When K2 Li2 Np1 Se4 (space group C2/m, #12) is calculated with r2SCAN+rVV10, the size of the spin moment per neptunium atom with spin-orbit interaction included is 2.88 Bohr magnetons.
We ran r2SCAN+rVV10 shifted to the HSE06 gap on Ag1 Hg2 I1 (space group R3m, #160) and found that its zero-frequency electronic refractive index is 3.00, its electronic contribution to the dielectric constant is 8.98, its refractive index at 589 nm is 3.04, its static electronic birefringence is 0.097, its birefringence value (Δn) at λ = 589 nm is 0.106 and its lowest photon energy with direct absorption coefficient α_dir ≥ 1 μm⁻¹ is 0.85 eV.
When Ac1 O2 P1 U1 (space group Cmcm, #63) is calculated with r²SCAN, the energy separation to the next valence band of the same spin is 0.00 eV.
We ran HSE on F2 K9 O32 Si12 Y3 (space group P-1, #2) and found that its theoretical minimum direct band gap is 6.48 eV and its bandgap calculated with spin–orbit coupling (SOC) is 6.48 eV.
We ran r2SCAN + SOC on BaB2O3(OH)2 (space group P2/c) and found that its spin-orbit-induced spin splitting in the valence band is 0.00 meV, its valence-band spin-splitting strength αv is 0.00 eV Å, its CB spin splitting is 0.00 meV and its linear spin-splitting coefficient of the conduction band is 0.00 eV Å.
We ran r2SCAN+rVV10 on At2 Pb1 Y2 (space group R-3m, #166) and found that its average volume per atom is 36.9 Å³ per atom.
We ran r²SCAN on Ga9 La10 Mg1 O30 (space group P-1, #2) and found that its Drude plasma frequency is 0.90 eV, its Fermi-surface rms average of vF is 0.93 ×10⁵ m/s, its resistivity–mean free path product (ρλ) is 62.1 ×10⁻¹⁶ Ω m², its minimum plasma frequency is 0.74 eV, its largest principal plasma frequency is 1.13 eV and its product of bulk resistivity and mean free path (ρ0λ) along the optimal axis is 41.4 ×10⁻¹⁶ Ω m².
We ran HSE on CsCoAmS3 (space group Cmcm) and found that its theoretical band gap is 0.61 eV.
When Al1 Pd6 V1 (space group P4/mmm, #123) is calculated with r²SCAN, the Fermi-level density of states is 0.58 per eV per atom.
When B8 Cr2 Sc1 Y1 (space group Pmc21, #26) is calculated with r²SCAN, the B 2p electron count per atom (filled states) is 2.5 and the EF-referenced center of mass of the occupied B 2p partial DOS is -4.55 eV.
When Ca1 Na2 O4 Pu1 (space group P2/m, #10) is calculated with r²SCAN, the energy above the hull (EAH) is 3 meV atom⁻¹, the cohesive energy (E_coh) is 5.10 eV/atom, the D_calc is 5.85 g/cm³ and the energy of formation including the spin-orbit interaction is -2.765 eV/atom.
When Sc6As2Te3Se (space group C2/m) is calculated with r²SCAN, the C11 is 168 GPa, the C12 is 28.1 GPa, the C13 is 35.1 GPa, the C22 is 140 GPa, the C23 is 62.1 GPa and the C33 is 133 GPa.